Computed values

Formula  Symmetry  Case  Method  Remark  ΔHf [eV atom⁻¹]
Sn4HfS9Se  No. 8  two-dimensional crystal, 1 layer  rVV10  -  -0.59
As2S2Se  No. 14  two-dimensional crystal, 1 layer  r²SCAN+D3(BJ)  -  -0.08
Cu2Nb  No. 191  -  WC  doubtful: it includes the strain energy of another functional's geometry  -0.01
ordered Ga0.4Al0.6P  No. 8  -  r2SCAN  -  -0.65